Calculated properties

According to HSE06-D3(BJ)//r2SCAN+rVV10, the reaction O-Ge(OEt)3* + H2O → O-Ge(OH)(OEt)2* + EtOH (co-reactant's ligand exchange; following O-H* + Ge(OEt)4 → O-Ge(OEt)3* + EtOH; the grafted Ge is bonded to one O of the surface) on hydroxylated α-cristobalite SiO2(101) (single silanols, 4.9 OH/nm²) (cell area 1.63 nm²) (remark: r2SCAN+rVV10 missed its lab check on barriers; a higher saddle may lie on the way) has an activation barrier (from the adsorbed state) of 1.02 eV, a transition-state energy (relative to the separated reactants) of 0.27 eV, a reverse barrier (from the adsorbed products) of 0.78 eV and an overall barrier (largest rise from any state to a later one, desorption included) of 1.08 eV. According to DD-RSH-CAM, indium-site platinum in indium aluminum nitride InAl7N8 in Cm (atomically ordered alloy) has a distance from the Pt atom to its nearest neighbour, N (charge 0) of 2.07 Å, a displacement of the Pt atom from the lattice site (charge 0) of 0.04 Å, a distance from the Pt atom to its nearest neighbour, N (charge -1) of 2.10 Å, a displacement of the Pt atom from the lattice site (charge -1) of 0.26 Å, a distance from the Pt atom to its nearest neighbour, N (charge -2) of 2.06 Å and a displacement of the Pt atom from the lattice site (charge -2) of 0.48 Å. According to DFT-r2SCAN, an O atom (bonded to 2 Ga and 1 Zn; 2.88 Å from the defect) at an O vacancy with one H 2.2 Å away (charge -1; as H on metal; the missing O was bonded to 4 In; the metals nearest to the vacant site are In at 1.8 Å, In at 2.0 Å, In at 2.4 Å, In at 2.6 Å and In at 3.7 Å) in amorphous oxide with a metal composition of In:Ga:Zn = 3:1:1 (remark: not checked against measurements; a learned potential made the glass; it may ionize in a larger cell; metals trap two of the electrons, and in HSE06 such forms are almost never as stable as charge +1; without the cell's charged background, about 0.2 eV higher per unit of positive charge; with the core hole its sign may differ) has an initial-state O 1s binding-energy shift (relative to its element's mean in the defect-free film) of 0.04 eV and an initial-state O 1s binding-energy shift (relative to the same atom without the defect) of -0.07 eV. According to PBEsol ΔSCF on r2SCAN+rVV10 geometries, a C atom (in C4H13N2OTi; bonded to 3 H and N; one of 4 alike) of the adsorbed product of the step O-Ti(NMe2)3* + H2O → O-Ti(NMe2)2(OH)* + HNMe2 (earlier: Ti(NMe2)4 binds at O-H and loses NMe2 as HNMe2) on amorphous InGaZnO4 bearing 6.9 OH groups per square nanometer (coverage 0.86 × 10¹⁴ cm⁻²) (remark: its lab check passed, but had no case like this; one small patch, and a learned potential made the glass; the surface is metastable, as it has a lower form; the product may have lower forms) has a core-level C 1s binding energy (from the vacuum level of the adsorbate-free surface, calibrated to one measured line) of 290.42 eV. At the HSE06 on r2SCAN geometries level, an H atom (of a hydroxyl; nearest O at 0.966 and 2.39 Å; its O has Ga at 1.90 Å (which has 5 O), In at 2.08 Å (5 O)) at interstitial H (charge +1; as a hydroxyl; nearest metals In at 2.5 Å, Ga at 2.5 Å, Ga at 2.7 Å, Ga at 3.1 Å and Ga at 3.1 Å) in amorphous oxide of In and Ga in the atomic ratio 1:1 (remark: such values missed their lab check, which had only other elements; a learned potential made the glass; includes a lasting rearrangement of the glass) shows a quadrupole coupling C_Q of ²H of 0.299 MHz and a field-gradient asymmetry η of 0.05. According to r2SCAN on r2SCAN+rVV10 geometries, a surface Cu atom (bonded to 9 Cu, and to O of the adsorbate; level with the adsorbate-free surface's top heavy atom; one of 5 alike) beside reacted HNO3 (split into NO2 (on Cu) and OH (on Cu)) on Cu(111) (clean surface) (coverage 1.14 × 10¹⁴ cm⁻²) (remark: other products may be lower) has a Bader charge of Cu (ground state) of 0.20 e, a Bader charge of Cu (with the core hole, counting its charge) of 0.69 e and a range of the initial-state Cu 2p3/2 shifts over the like atoms (highest less lowest) of 0.35 eV. According to DFT-r2SCAN, the tin-vacancy pair (Sn_Ga–V_N) in alpha-GaN (most stable configuration of each charge state) (remark: not checked against measurements) has a relaxation volume (charge 0) of 4.4 Å³, a slope of the formation energy with tensile biaxial strain in the (001) plane (charge 0) of -64 meV/%, a slope of the formation energy with tensile strain under uniaxial stress along [100] (charge 0, minimum over orientations) of -69 meV/% and a slope of the formation energy with tensile strain under uniaxial stress along [100] (charge 0, maximum over orientations) of 63 meV/%. At the PW6B95-D3(BJ)//ωB97X-D3(BJ) level, the encounter complex of InCl3 and SiHCl preceding the gas-phase insertion that yields In(SiHCl2)Cl2 (in the singlet electronic state) (remark: not checked against measurements) shows an enthalpy at 298 K relative to the separated reactants of -102.8 kJ/mol. At the HSE06 on r2SCAN geometries level, an O atom (bonded to 3 In and 1 Zn; 2.99 Å from the defect) at interstitial H (charge -1; as H on metal; nearest metals Zn at 1.7 Å, In at 2.1 Å, In at 3.0 Å, Zn at 3.3 Å and In at 3.9 Å) in amorphous oxide of In and Zn in the atomic ratio 2:1 (remark: such values missed their lab check; a learned potential made the glass; usually not the lowest form at this charge) shows a quadrupole coupling C_Q of ¹⁷O of 3.28 MHz. According to PBE0-D3(BJ)//ωB97X-D3(BJ), the reactant complex of the gas-phase ligand exchange NbH3Cp2 + Al(CH3)3 → NbH3(CH3)Cp + Al(CH3)2Cp (in the singlet electronic state) (remark: not checked against measurements) has an enthalpy at 298 K relative to the separated reactants of -72.2 kJ/mol. According to RPBE on rescaled rev-vdW-DF2 geometries, interstitial boron just below the Si/Ti-terminated (0001) surface of Ti5Si3 (2.1 B/nm², most stable site at depth ≤ 2.15 Å) (remark: the same calculation in rev-vdW-DF2 missed its lab check on pure metals) has an absorption energy (B taken from gaseous BH3 minus 3/2 H2, negative if exothermic) of -2.25 eV and an energy relative to B on the surface of -2.06 eV. At the harmonic transition-state theory on optB88-vdW//rev-vdW-DF2 level, the reaction Ru(acac)2(CO)2* → Ru(acac)2(CO)* + CO* on Ru(10-15) precovered with 5.9 Si per nm² (1.69 nm² cell, acac: acetylacetonate) (remark: the same calculation in rev-vdW-DF2 missed its lab check on clean surfaces' barriers; may be too fast, as any rise to the separated fragments isn't counted) shows a log10 of the forward rate constant in s⁻¹ (200 °C) of 12.5, a log10 of the forward rate constant in s⁻¹ (300 °C) of 12.5, a log10 of the forward rate constant in s⁻¹ (400 °C) of 12.5 and a log10 of the reaction probability per collision from the gas (300 °C) of 0.0. According to PW6B95-D3(BJ)//ωB97X-D3(BJ), the gas-phase oxidative addition Ir(EtCp) + GeH4 → IrH(EtCp)(GeH3) (remark: the same calculation in ωB97M-V missed its lab check on transition metals' reaction enthalpies; strong spin-orbit coupling is left out) has a reaction enthalpy at 298 K of -303.7 kJ/mol. According to RPBE//rev-vdW-DF2, the reaction AlH(N(CH3)2)2* → AlH(N(CH3)2)* + N(CH3)2* on Al-terminated Ni2Al3(10-11) has an activation barrier from the adsorbed reactant of 0.69 eV and an energy of the transition state relative to the gas-phase reactant of -1.15 eV. According to r2SCAN+rVV10, germanium-site barium in Ge4Se3S in P-1 (ordered alloy, 2i site coordinated by 1 S and 2 Se, mean distance 2.53 Å) has a distance from the Ba atom to its nearest neighbour, S (charge 0) of 3.11 Å and a displacement of the Ba atom from the lattice site (charge 0) of 0.60 Å. At the transition-state theory on HSE06-D3(BJ)//r2SCAN+rVV10 level, the etch step (*Si)GeCl3 → *SiCl + GeCl2(g) (GeCl2 leaving; once the site has reacted with 2 Cl2) on (100) surface of Si0.5Ge0.5 in the 2×1 reconstruction with one Cl at each end of every dimer (at the Ge that starts bonded to Cl at 2.18, Cl at 2.18, Cl at 2.20, Cl at 2.77 and Si at 2.53 Å, whose 2.18 Å bond breaks, whose 2.53 Å bond breaks, 1.22 nm² cell) (remark: r2SCAN+rVV10 missed its lab check on barriers; a lower path may exist; includes the strain of a crowded layer; one random arrangement of the alloy) shows a log10 of the rate constant of crossing the barrier in s⁻¹ (25 °C) of 6.0, a log10 of the rate constant of crossing the barrier in s⁻¹ (250 °C) of 9.0 and a log10 of the rate constant of crossing the barrier in s⁻¹ (600 °C) of 10.6. According to rev-vdW-DF2, the reaction MoO2Br2 (gas) + 5/2 SiH4 (gas) → MoSi2 (solid) + 1/2 SiBr4 (gas) + 3 H2 (gas) + 2 H2O (gas) (remark: this method missed its lab check, putting depositions too far uphill) has an electronic reaction energy of -2.68 eV, a reaction free energy with each gas at 1 bar (200 °C) of -3.32 eV, a reaction free energy with each gas at 1 bar (300 °C) of -3.50 eV and a reaction free energy with each gas at 1 bar (400 °C) of -3.69 eV. According to PBEsol ΔSCF on r2SCAN+rVV10 geometries, a surface Ga atom (bonded to 3 O, and to S of the adsorbate; level with the adsorbate-free surface's top heavy atom; one of 2 alike) beside reacted H2S (split into SH (on Ga) and H (on O)) on bare β-Ga2O3(010) (coverage 0.73 per nm²) (remark: its lab check passed, but had no case like this; the surface is metastable, as it has a lower form; its calibration, in a metal, may not carry over; other products may be lower) has a core-level Ga 2p3/2 binding energy (from the vacuum level of the adsorbate-free surface, calibrated to one measured line) of 1122.89 eV. At the binary-encounter-Bethe (BEB) theory on G0W0 levels//ωB97X-D3(BJ) level, gaseous Ta(NtBu)Br2 (name: dibromo(tert-butylimido)tantalum) (remark: not checked against measurements) shows a peak total electron-impact ionization cross section of 27.3 Å² and an electron energy at the peak of the ionization cross section of 68 eV. According to ωB97M-V/SMD//B3LYP-D4, the first intermediate in the aqueous cleavage of the Si-N bond of Si(NHSiH3)2(NH2)-NHSiH3 (a cluster model of silicon nitride) by F⁻ with NH4⁺ (3 further explicit waters, etchant at 1 mol/L, its parts already together, associative path; at this point: adduct) has a Si-N Wiberg bond order (bond to the leaving group) of 0.74, an intrinsic atomic orbital charge on the central Si of 1.74 e, an intrinsic atomic orbital charge on the leaving N of -1.17 e and a Si-F Wiberg bond order (new bond) of 0.43. According to DFT-PBEsol, N diffusion along the (10-11)[1-210] symmetric tilt grain boundary in hcp Ti (remark: the same calculation in r2SCAN missed its lab check) has an energy of the substitutional N above the most stable state of N there of 1.43 eV and an energy of the interstitial N above the most stable state of N there of 0.00 eV. According to HSE06 on r2SCAN geometries, a Ga atom (neighbours O at 1.87, 1.88 and 1.95 Å; H at 2.19 Å; nearest metal Ga at 2.72 Å; 1.77 Å from the defect) with the most spin in its sphere at an O vacancy holding one H (charge 0; as H on metal; the missing O was bonded to 2 In and 2 Ga; nearest metals Ga at 1.8 Å, In at 2.0 Å, In at 2.3 Å, Ga at 2.5 Å and Ga at 3.7 Å) in amorphous In-Ga oxide (In:Ga = 1:2) (remark: a learned potential made the glass; it may ionize in a larger cell; this form is never the stable one in HSE06) has a net s spin on the atom (in its PAW sphere) of 0.197 electrons, a net p spin on the atom (in its PAW sphere) of 0.121 electrons and a net d spin on the atom (in its PAW sphere) of 0.005 electrons. At the r2SCAN+rVV10 level, B_1 on clean ZrN(100) (remark: not checked against measurements; the program warned about an electronic state) shows an adsorption energy from the free atom (negative if bound) of -5.559 eV. According to PBEsol on rescaled r2SCAN geometries, a free-standing 1.61 nm thick (10-10) film of TaSi2 in P6222 (23 atomic layers, both faces Si-terminated and cut 0.66 Å above the next Si layer, 300 K, current along [1-210]) (remark: not checked against measurements) has a ballistic conductance per width of 5.30 G₀/nm, a ballistic conductance per cross-sectional area of 0.256 ×10¹⁵ S/m², a ratio to the bulk's ballistic conductance per area of 0.684 and a ratio to the bulk's conductivity (at the same constant relaxation time) of 0.437. At the r2SCAN on HSE06 geometries level, the magnesium-magnesium pair (Mg_B–Mg_B) in c-BN (charge -1, spin 1/2, about C2v symmetry, nucleus: B with 4 N at 1.51 to 1.58 Å, 2.95 Å from the atom with the most spin, mean of 4 alike) (remark: in a test radical the isotropic part was over 25% off the all-electron value) shows an isotropic ¹¹B hyperfine coupling a of -5.70 MHz and an axial ¹¹B hyperfine coupling b (A∥ = a + 2b) of 0.58 MHz. At the DFT-r2SCAN level, an In atom (neighbours O at 2.04, 2.07, 2.12, 2.28 and 2.45 Å; nearest metal In at 3.19 Å; 2.77 Å from the defect) at interstitial H (charge +1; as a hydroxyl; nearest metals Zn at 2.5 Å, Zn at 2.6 Å, In at 2.8 Å, In at 2.8 Å and In at 3.2 Å) in amorphous oxide with a metal composition of In:Ga:Zn = 2:1:2 (remark: not checked against measurements; a learned potential made the glass; includes a lasting rearrangement of the glass; without the cell's charged background, about 0.2 eV higher per unit of positive charge; with the core hole its sign may differ) shows an initial-state In 1s binding-energy shift (relative to its element's mean in the defect-free film) of 0.69 eV and an initial-state In 1s binding-energy shift (relative to the same atom without the defect) of 0.58 eV. At the rev-vdW-DF2 level, Si-terminated PtSi(011) with subsurface interstitial H (lattice parameters b < a < c, adsorbed H at 10.1 atoms/nm² (8 per cell), the weakest-bound one placed in its lowest-energy site 2.37 to 4.73 Å deep, others left on the surface) shows a height of H above the clean surface's top atoms of -5.42 Å, a distance from H to the nearest Pt of 1.75 Å, a distance from H to the nearest Si of 1.96 Å, a distance from H to the nearest other H of the layer of 6.85 Å and a Bader charge of H of -0.12 e. According to DFT-PBEsol, the band of the bend of SiH bonded to three Si (4 modes per cell) at the reacting site after the step Ga(CH3)3(g) → Ga(CH3)2* + CH3* (at two bonded surface atoms (bare Si and bare Si)) on otherwise H-passivated (110) surface of Si (1.3 nm² surface cell) (remark: not checked against measurements; the product may have lower forms; rough, from few k-points) has an infrared intensity (per cell, summed over both in-plane directions) of 1100 km/mol. According to HSE06 (partly with r2SCAN force constants) + T-matrix and Boltzmann transport, interstitial As in zinc-blende BP in F-43m (charge +1, no free-carrier scattering) (remark: the same calculation in r2SCAN missed its lab check on dopants that give free carriers; from a small supercell, whose images affect the defect strongly) has a threshold defect concentration (lowering the lattice thermal conductivity at 300 K by 10%) of 8.7e+17 cm⁻³ and a threshold defect concentration (lowering the lattice thermal conductivity at 300 K by 50%) of 1.7e+19 cm⁻³. According to DFT-HSE06, Ge dangling bond back-bonded to two Ge and one O near the Al2O3/Ge(001) interface (0.3 Å into the Ge from interface 2, the lower (001) face of Ge against Al2O3, total charge 0, reaction: Ge• + H2 → Ge-H + H) (remark: one path at one site in one model; an end point may not be fully relaxed; not checked against measurements) has a reaction energy from separated reactants to separated products of 1.65 eV. At the DFT-r2SCAN level, interfacial diffusion of Ge at the Rh(111)/α-Al2O3(0001) coincidence interface with Al termination (near-coincidence 3:1 cell, rotated through 30°, Al2O3 layer under -2.2% and -2.2% in-plane strain) (remark: this method missed its lab check; an idealized interface; the cell's two interfaces act on each other across the thin layer) shows an activation energy including any defect formation (along [-101]) of 2.10 eV, an activation energy including any defect formation (along [1-21]) of 2.10 eV, an activation energy in the easiest direction minus the bulk's of -0.98 eV and an activation energy in the easiest direction minus the bulk's, plus the segregation energy of -1.32 eV. According to DFT-r2SCAN, a Ga atom (with a share of the trapped electrons; neighbours O at 1.93, 1.97 and 2.00 Å; nearest metal Ga at 3.08 Å; 2.16 Å from the defect) at interstitial H (charge -1; as a hydroxyl; nearest metals Ga at 2.2 Å, Ga at 2.3 Å, In at 2.7 Å, Ga at 3.3 Å and Ga at 3.6 Å) in amorphous In-Ga oxide (In:Ga = 1:5) (remark: a learned potential made the glass; the structure isn't a minimum in HSE06; it may ionize in a larger cell; metals trap two of the electrons, and in HSE06 such forms are almost never as stable as charge +1) has a gain of s electrons in the atom's sphere (relative to the same atom without the defect) of 0.23.